{"compound": "AlSb", "space_group": "F-43m", "system": "-3% uniaxial strain along [111], other dimensions held", "method": "PET-OMat-S (machine-learned potential)", "strain energy [meV/atom]": 8.559, "longitudinal stress in uniaxial tension (+) or compression (−) [GPa]": -3.086}
{"compound": "CsK2Sb", "space_group": "Fm-3m", "system": "-2% (001) biaxial strain", "method": "PBEsol", "strain energy [meV/atom]": 2.443, "⟨σ∥⟩ (tension positive) [GPa]": -0.495}